{"compound": "AgNiIn", "space_group": "I4mm, tetragonal", "system": "(1 0 0) surface plane, 4.7 Å thick film", "method": "GGA-PBEsol", "mean distance to the nearest neighbour [Å]": 2.606, "distance between the film's outermost nuclei [Å]": 3.616, "shortest distance between two atoms [Å]": 2.459}
{"compound": "ordered Hf₀.₅Zr₀.₅N", "space_group": "P4/mmm, tetragonal", "system": "(1 1 0) surface plane, 6.8 Å thick film", "method": "GGA-PBEsol", "mean distance to the nearest neighbour [Å]": 2.199, "distance between the film's outermost nuclei [Å]": 4.719, "shortest distance between two atoms [Å]": 2.119}